DFT results

We ran HSE06 on a substitutional Cr impurity at the Hf site in HZO (HfZrO4) [Pc] (polar orthorhombic phase, Hf and Zr in alternate (001) planes, charge -1, spin 3/2, about C1 symmetry, nucleus: Hf with 7 O at 2.04 to 2.26 Å, 3.43 Å from the atom with the most spin) (remark: hardly checked against measurements for such a metal; the isotropic part lacks core polarization) and found that its principal ¹⁷⁷Hf hyperfine value (smallest in size) is 1.63 MHz, its principal ¹⁷⁷Hf hyperfine value (middle in size) is 1.76 MHz and its principal ¹⁷⁷Hf hyperfine value (largest in size) is 2.22 MHz.
When a substitutional Zr impurity at the La site paired with a substitutional Hf impurity at the La site in A-lanthanum oxide (charge +1, spin 1/2, about Cs symmetry, nucleus: Hf with 6 O at 2.12 to 2.14 Å, part of the defect, 4.0 Å from the atom with the most spin) is calculated with HSE06 (remark: this charge is never the stable one; the isotropic part lacks core polarization), the principal ¹⁷⁷Hf hyperfine value (smallest in size) is 17.1 MHz, the principal ¹⁷⁷Hf hyperfine value (middle in size) is 17.3 MHz and the principal ¹⁷⁷Hf hyperfine value (largest in size) is 18.9 MHz.
We ran HSE06 on Nb on Hf's site next to S on O's site in monoclinic HfO2 [P21/c] (charge 0, spin 1/2, on the O site with 3 Hf at a mean 2.08 Å, about C1 symmetry, nucleus: Hf with 7 O at 2.04 to 2.23 Å, 3.49 Å from the atom with the most spin) (remark: hardly checked against measurements for such a metal; the isotropic part lacks core polarization) and found that its principal ¹⁷⁷Hf hyperfine value (smallest in size) is 11.3 MHz, its principal ¹⁷⁷Hf hyperfine value (middle in size) is 12.1 MHz and its principal ¹⁷⁷Hf hyperfine value (largest in size) is 13.1 MHz.